Simulation summary

HISS gives the peroxide state of self-trapped holes (charge +2) in amorphous In-Zn oxide with cation ratio In:Zn = 1:5 (within a few Å of an O atom contributing to the VBM, initially fourfold coordinated by Zn (1.88, 2.01, 2.06, 2.09 Å)) (remark: a learned potential made the glass; not checked against measurements, and a related check on crystals missed; a single hole may be bound too weakly; one site in one model) a defect correlation energy U_eff of -1.01 eV.
DFT-r2SCAN gives an interstitial O2 molecule in amorphous In-Ga-Zn oxide (In:Ga:Zn = 3:1:1) (at a site beside a void where it rests at charge 0 as a triplet O2 molecule, with O bonded to no metal, and O bonded to In at 2.61 Å) (remark: a learned potential made the glass; not checked against measurements, and a related check on crystals missed; one site in one model; in a larger cell the conduction band may take its electrons) a defect correlation energy U_eff of 0.35 eV.
DFT-r2SCAN gives near-interfacial V_O in an amorphous ZrO<sub>2</sub>/Al<sub>2</sub>O<sub>3</sub> bilayer, both layers amorphous (z = 0.9 Å into a-Al<sub>2</sub>O<sub>3</sub> (z = 0 at interface 1), bonding neighbors: 2 Al, 1 Zr) (remark: one site in one model; includes a wider rearrangement of the stack; not converged with the cell's size; a lower structure may be missing; the same calculation in HSE06 missed its lab check) an effective U for charge state +1 of -0.54 eV.
TASK predicts that interstitial oxygen near the interface between amorphous Al<sub>2</sub>O<sub>3</sub> and the underlying amorphous InGa<sub>3</sub>Zn<sub>2</sub>O<sub>8</sub> (1.2 Å into the amorphous Al2O3 from interface 2, bonded to 1 Ga + 1 O + 1 Zn at charge +2, bonded to 2 Al + 1 Zn at charge -2) (remark: one site in one model; not converged with the cell's size; its depth differs with its charge; the same calculation in HSE06 missed its lab check) has an effective U for charge state +1 of 0.45 eV and an effective U for charge state 0 of 1.60 eV.